DFT results

According to DFT-r2SCAN, orthorhombic LaPt₅Ge₂ [No. 71] has an ε′(633 nm) of 0.69 and an imaginary part of the dielectric function at 633 nm of 22. According to DFT-r2SCAN, tetragonal Co₂IrPd [No. 123] has a Co 3d projected DOS at the Fermi level (states/eV per Co atom) of 0.84, an Ir 5d projected DOS at the Fermi level (states/eV per Ir atom) of 0.58 and a Pd 4d projected DOS at the Fermi level (states/eV per Pd atom) of 0.35. At the r²SCAN with spin–orbit coupling level, tetragonal VNi₄Ga₃ [No. 123] shows an orbital magnetic moment of vanadium with spins along c of -0.002 Bohr magnetons and an orbital magnetic moment of vanadium with spins along the a axis of -0.003 Bohr magnetons. According to DFT-r2SCAN, ZrRhPtIn [F-43m] has an ε′(633 nm) of 6.1 and an imaginary part of the dielectric function at 633 nm of 11. At the DFT-r2SCAN level, monoclinic Rb₂ZrSi₂O₇ [No. 11] shows a m_e*[010] of 0.92 m0, an effective mass of electrons in the [101] direction of 1.3 m0 and an effective mass of electrons at an angle of 13° to [101̄] of 3.6 m0. At the DFT-r2SCAN level, triclinic PtB (platinum monoboride) [No. 2] shows a plasma frequency of 5.47 eV, a Fermi-surface rms average of v_F of 8.15 ×10⁵ m/s, an interconnect figure of merit ρλ of 14.7 ×10⁻¹⁶ Ω m², a minimum plasma frequency of 4.37 eV, a highest plasma frequency ω_p in any direction of 6.23 eV and a product of bulk resistivity and mean free path (ρ_0λ) along the optimal axis of 11.3 ×10⁻¹⁶ Ω m². At the DFT-r2SCAN level, trigonal Cs₂NaIrH₆ [No. 164] shows an electron density-of-states effective mass of 0.47 m0, an effective conduction band density of states (300 K) of 8.1e+18 per cm³, an energy offset of the second conduction band from the first of 1.43 eV, an effective hole mass of 18 m0, a density of states effective mass of holes of 26 m0 and an effective density of states in the valence band at 300 K of 3.3e+21 per cm³. At the r²SCAN+rVV10 level, monoclinic Co₂VTe₃ [No. 11] shows a g(E_F) of 0.29 per eV per atom. According to DFT-r2SCAN, tetragonal V₄W₃Fe [No. 123] has a mean Bader charge on vanadium atoms of 0.75 e, a mean Bader charge on tungsten atoms of -0.76 e and a mean Bader charge on iron atoms of -0.72 e. According to DFT-r2SCAN, cubic Mn₂GaSe₄ [No. 227] has an ε′(633 nm) of 5.2 and an imaginary part of the dielectric function at 633 nm of 2.6. At the DFT-r2SCAN level, tetragonal AgMnSeF₂ [No. 123] shows an electron occupation of the 4d subshell per silver atom of 9.8, an occupied Ag 4d band center relative to the Fermi level of -3.67 eV, an electron occupation of the 3d subshell per manganese atom of 5.0, an occupied Mn 3d band center relative to the Fermi level of -3.30 eV, an electron occupation of the 4p subshell per selenium atom of 4.8 and an occupied Se 4p band center relative to the Fermi level of -2.78 eV. At the r²SCAN+U level, triclinic NaTl₂CuF₈ [No. 2] shows a maximum ρλ over the transport axes of 329 ×10⁻¹⁶ Ω m². At the DFT-r2SCAN level, MnScSe3 [C2/m] shows a closest Mn–Se contact distance of 2.49 Å and a closest Sc–Se contact distance of 2.66 Å. At the DFT-HSE06 level, monoclinic NaTlS₃ [No. 8] shows a calculated smallest direct gap of 2.12 eV, a calculated E_g (with SOC) of 1.72 eV and a calculated minimum direct band gap with spin-orbit coupling of 1.85 eV. At the DFT-r2SCAN level, cubic SmPd₃S₄ [No. 223] shows a CIELAB lightness L* of 69, an a* coordinate in CIELAB color space of 5, a CIELAB b* of 2 and a colour coordinate C* (CIELAB) of 5. At the DFT-r2SCAN level, tetragonal La₂Pd₂Pb [No. 127] (remark: metallic, and in good metals electrons carry most of the heat) shows a bulk-to-shear modulus ratio of 2.66, a longitudinal acoustic velocity of 3.53 km/s, a transverse speed of sound of 1.77 km/s, a mean sound speed of 1.98 km/s, a Θ_D of 201 K and a minimum lattice thermal conductivity κ_min of 0.46 W/mK.